Calculated properties

We ran DFT-HSE06 on orthorhombic lanthanum gallate and found that its magnetic moment is 0.0 μB per atom. When Ru$_3$OsSi$_4$ [Im$\bar{3}$m] is calculated with DFT-r2SCAN, the magnetic moment is 0.0 μB per atom. We ran DFT-r2SCAN on dinickel trioxide (Ni$_2$O$_3$) [R$\bar{3}$c] and found that its magnetic moment is 0.4 μB per atom. When Pt2AuSn2Te2 [P-3m1] is calculated with DFT-r2SCAN, the magnetic moment is 0.0 μB per atom. We ran DFT-HSE06 on BaCaTi$_2$O$_6$ [R3] and found that its magnetic moment is 0.0 μB per atom. When the samarium platinum germanide SmPt₂Ge [Pnma, orthorhombic] is calculated with DFT (LDA) (remark: 4f moments left out), the magnetic moment is 0.0 μB per atom. When Ti3CrC4 [C2/m] is calculated with DFT-r2SCAN (remark: the magnetic order is undecided), the magnetic moment is 0.2 μB per atom. We ran r²SCAN+rVV10 on BaSrO$_2$ [R$\bar{3}$m] and found that its magnetic moment is 0.0 μB per atom. When Rb3Y3Se4S2 [Cmcm] is calculated with DFT-r2SCAN, the magnetic moment is 0.0 μB per atom. When bismuth thiophosphate (BiPS$_4$) [Ibca] is calculated with r²SCAN+rVV10, the magnetic moment is 0.0 μB per atom. We ran r²SCAN+rVV10 on TaNb$_3$Pt$_4$In$_3$Ga [P$\bar{4}$2m] and found that its magnetic moment is 0.0 μB per atom. We ran DFT-HSE06 on CsAs3O6 [P-1] and found that its magnetic moment is 0.0 μB per atom.